First-principles data

compound	space group	case	theory	remark	γ_surf [J/m²]
CdInSbS (11-20)	R3m	t_film = 11.0 Å	r²SCAN+SOC	doubtful: it includes the strain energy of another functional's geometry	0.3
In2GaAl2As5 (010)	Imm2	t_film = 4.1 Å	PBEsol	-	0.6
Mg2ZnN2 (100)	C2/m	t_film = 9.3 Å	BEEF-vdW	doubtful: it includes the strain energy of another functional's geometry	1.0
Sr2YSbO6 (11-20)	R-3	t_film = 11.7 Å	r²SCAN	-	1.3
BaMg2Au (11-20)	R3m	t_film = 7.2 Å	PET-OMAD-S (machine-learned potential)	-	0.5
Mn4CoAl5	P4/mmm	(110) surface, 7.8 Å film	r²SCAN+rVV10	doubtful: it includes the strain energy of another functional's geometry	2.0
SrNiGe3 (100)	I4mm	t_film = 6.5 Å	HSE06	doubtful: it includes the strain energy of another functional's geometry	0.8
Cr3NAs	I4/mcm	(100) surface, 7.9 Å film	r²SCAN	doubtful: the cells may be in different spin or electronic states, so their differences needn't come from the stated change	0.5
ThCrS3 (100)	Pnma	t_film = 14.2 Å	PBEsol	not the ground state	0.8
CeRu4Sn6 (001)	I-42m	t_film = 4.9 Å	r²SCAN	-	1.5
Zr3C2 (11-20)	R-3m	t_film = 5.0 Å	HSE06	doubtful: it includes the strain energy of another functional's geometry	2.7
La2Ni2In (100)	P4/mbm	t_film = 3.8 Å	r²SCAN	-	1.0
Au8Al (100)	C2/m	t_film = 17.6 Å	EAM (force field)	-	1.2
YRh2Sn (100)	I4/mmm	t_film = 8.9 Å	PBEsol	-	1.3
TiVWMn (110)	F-43m	t_film = 6.4 Å	PBEsol	-	3.0
W5Mo7 (100)	C2/m	t_film = 6.7 Å	HSE06	doubtful: it includes the strain energy of another functional's geometry	3.6